DFT results

Q: What does DFT (PBEsol) give for Sr2Nb2O7 (Cmc21) (-1.6% uniaxial strain along [001])?
A: The m_e* is 0.85 m₀.

Task: estimate the rMS-RPBEl result for Sc2S2Se (R-3m, No. 166).
Answer: m_e* 0.78 m₀

Task: estimate the mTASK result for NaMg2AlSeS3 (Cm, No. 8).
Answer: m_e* 0.48 m₀

Q: What does r2SCAN meta-GGA give for K3RbZnP2 (R3m, No. 160)?
A: The m_e* is 0.30 m₀.